First-principles data

Formula, Symmetry, Case, Method, Volume [Å3/atom]
PtSeSO8, Cm, +0.8% equibiaxial strain in (010), PET-OMat-S+D3(BJ) (machine-learned potential), 14
ordered Rb0.5K1.5NaAs, P3m1, uniaxial strain ∥ [11-20]: -2%, PBEsol, 32
Li3Ga, Fm-3m, -, r²SCAN-L, 15
MgSnN2, I-42d, -, PBEsol, 14
Zr6IrPd, I4/mmm, -, HSE12s, 20
AgMn2InTe4, I-42m, -, MACE-MPA-0+D3(BJ) (machine-learned potential), 32
ordered Cs1.5Rb0.5AgBi, Pm, -, HSE06, 44
Li2H4O2BrI, Pmm2, -, r2SCAN, 14